Calculated properties

At the PBEsol on HSE06 geometries level, the complex formed by indium on a lattice site and platinum on a lattice site (InSi–PtSi) in c-Si (charge 0, spin 1/2, about Cs symmetry, nucleus: Pt with 3 Si at 2.32 to 2.34 Å and 1 In at 2.63 Å, part of the defect, 2.34 Å from the atom with the most spin) (remark: transition-metal guests' couplings missed their lab check; the orbital term is left out, and may be large) shows a ¹⁹⁵Pt dipolar hyperfine constant A_dip (A∥ = A_iso + 2A_dip) of 192 MHz.